At the DFT-r2SCAN level, the (11-21) surface of LaRh3Si2 [P6/mmm] (ending in half a plane of Rh over LaRh2Si2) shows a tensile surface stress averaged over directions of 2.3 N/m.